{"compound": "Sc3P", "space_group": "Pnma, No. 62", "method": "PBEsol, quasi-harmonic to first order", "mean linear thermal expansion from 300 to 1000 K by PBEsol [10⁻⁶/K]": 11.2, "mean linear thermal expansion at 300 K by PBEsol [10⁻⁶/K]": 10.3, "mean Grüneisen parameter at 300 K by PBEsol": 1.20, "thermal pressure coefficient at 300 K by PBEsol [MPa/K]": 2.36}
{"compound": "PmErIn2", "space_group": "Fm-3m", "method": "PBEsol, quasi-harmonic to first order", "mean linear thermal expansion from 300 to 1000 K by PBEsol [10⁻⁶/K]": 15.0, "mean linear thermal expansion at 300 K by PBEsol [10⁻⁶/K]": 14.4, "mean Grüneisen parameter at 300 K by PBEsol": 1.70}
{"compound": "SrGd2B2N4", "space_group": "Immm, No. 71", "method": "PBEsol, quasi-harmonic to first order", "mean linear thermal expansion from 300 to 1000 K by PBEsol [10⁻⁶/K]": 11.0, "mean linear thermal expansion at 300 K by PBEsol [10⁻⁶/K]": 9.7, "mean Grüneisen parameter at 300 K by PBEsol": 1.62, "thermal pressure coefficient at 300 K by PBEsol [MPa/K]": 3.85}
{"compound": "Mo2OsB2", "space_group": "Pnnm", "method": "PBEsol, quasi-harmonic to first order", "mean linear thermal expansion from 300 to 1000 K by PBEsol [10⁻⁶/K]": 7.2, "mean linear thermal expansion at 300 K by PBEsol [10⁻⁶/K]": 6.3, "mean Grüneisen parameter at 300 K by PBEsol": 2.08, "thermal pressure coefficient at 300 K by PBEsol [MPa/K]": 6.30}
{"compound": "Nd2SbTe", "space_group": "P4/mmm, No. 123", "method": "PBEsol, quasi-harmonic to first order", "mean linear thermal expansion from 300 to 1000 K by PBEsol [10⁻⁶/K]": 11.1, "mean linear thermal expansion at 300 K by PBEsol [10⁻⁶/K]": 10.8, "mean Grüneisen parameter at 300 K by PBEsol": 1.57, "thermal pressure coefficient at 300 K by PBEsol [MPa/K]": 2.06}
{"compound": "Rh2Te3", "space_group": "R-3c, No. 167", "method": "PBEsol, quasi-harmonic to first order", "mean linear thermal expansion from 300 to 1000 K by PBEsol [10⁻⁶/K]": 7.3, "mean Grüneisen parameter at 300 K by PBEsol": 1.27, "thermal expansion along a at 300 K by PBEsol [10⁻⁶/K]": 13.6, "thermal expansion along b at 300 K by PBEsol [10⁻⁶/K]": 13.6, "thermal expansion along c at 300 K by PBEsol [10⁻⁶/K]": -6.2}
{"compound": "NaLuPd6O8", "space_group": "Pm-3, No. 200", "method": "PBEsol, quasi-harmonic to first order", "mean linear thermal expansion from 300 to 1000 K by PBEsol [10⁻⁶/K]": 8.9, "mean linear thermal expansion at 300 K by PBEsol [10⁻⁶/K]": 7.4, "mean Grüneisen parameter at 300 K by PBEsol": 1.39, "thermal pressure coefficient at 300 K by PBEsol [MPa/K]": 3.95}
{"compound": "Re2H", "space_group": "P-3m1, No. 164", "method": "PBEsol, quasi-harmonic to first order", "mean linear thermal expansion from 300 to 1000 K by PBEsol [10⁻⁶/K]": 7.1, "mean linear thermal expansion at 300 K by PBEsol [10⁻⁶/K]": 5.6, "mean Grüneisen parameter at 300 K by PBEsol": 2.06}
{"compound": "ErS", "space_group": "Fm-3m, No. 225", "method": "PBEsol, quasi-harmonic to first order", "mean linear thermal expansion from 300 to 1000 K by PBEsol [10⁻⁶/K]": 11.6, "mean linear thermal expansion at 300 K by PBEsol [10⁻⁶/K]": 10.8, "mean Grüneisen parameter at 300 K by PBEsol": 1.82, "thermal pressure coefficient at 300 K by PBEsol [MPa/K]": 3.57}
{"compound": "Mg2Rh5ZnB2", "space_group": "P4/mbm", "method": "PBEsol, quasi-harmonic to first order", "mean linear thermal expansion from 300 to 1000 K by PBEsol [10⁻⁶/K]": 10.3, "mean linear thermal expansion at 300 K by PBEsol [10⁻⁶/K]": 9.3, "mean Grüneisen parameter at 300 K by PBEsol": 1.82, "thermal pressure coefficient at 300 K by PBEsol [MPa/K]": 5.26}
{"compound": "PrRhAs", "space_group": "I4_1md, No. 109", "method": "PBEsol, quasi-harmonic to first order", "mean linear thermal expansion from 300 to 1000 K by PBEsol [10⁻⁶/K]": 9.3, "mean linear thermal expansion at 300 K by PBEsol [10⁻⁶/K]": 8.8, "mean Grüneisen parameter at 300 K by PBEsol": 1.62, "thermal pressure coefficient at 300 K by PBEsol [MPa/K]": 3.12}
{"compound": "TaSb2", "space_group": "C2/m, No. 12", "method": "PBEsol, quasi-harmonic to first order", "mean linear thermal expansion from 300 to 1000 K by PBEsol [10⁻⁶/K]": 7.9, "mean linear thermal expansion at 300 K by PBEsol [10⁻⁶/K]": 7.7, "mean Grüneisen parameter at 300 K by PBEsol": 1.41}
{"compound": "Ho2SbTe", "space_group": "P-6m2, No. 187", "method": "PBEsol, quasi-harmonic to first order", "mean linear thermal expansion from 300 to 1000 K by PBEsol [10⁻⁶/K]": 10.0, "mean linear thermal expansion at 300 K by PBEsol [10⁻⁶/K]": 9.8, "mean Grüneisen parameter at 300 K by PBEsol": 1.34, "thermal pressure coefficient at 300 K by PBEsol [MPa/K]": 1.92}
{"compound": "TmCd3", "space_group": "Cmcm, No. 63", "method": "PBEsol, quasi-harmonic to first order", "mean linear thermal expansion from 300 to 1000 K by PBEsol [10⁻⁶/K]": 17.8, "mean linear thermal expansion at 300 K by PBEsol [10⁻⁶/K]": 17.5, "mean Grüneisen parameter at 300 K by PBEsol": 1.90}
{"compound": "Yb3Rh3Ga8", "space_group": "Immm", "method": "PBEsol, quasi-harmonic to first order", "mean linear thermal expansion from 300 to 1000 K by PBEsol [10⁻⁶/K]": 15.2, "mean linear thermal expansion at 300 K by PBEsol [10⁻⁶/K]": 14.6, "mean Grüneisen parameter at 300 K by PBEsol": 1.70, "thermal pressure coefficient at 300 K by PBEsol [MPa/K]": 3.97}
{"compound": "Zr5ZnSn3", "space_group": "P63/mcm", "method": "PBEsol, quasi-harmonic to first order", "mean linear thermal expansion from 300 to 1000 K by PBEsol [10⁻⁶/K]": 9.5, "mean linear thermal expansion at 300 K by PBEsol [10⁻⁶/K]": 9.0, "mean Grüneisen parameter at 300 K by PBEsol": 1.63, "thermal pressure coefficient at 300 K by PBEsol [MPa/K]": 3.16}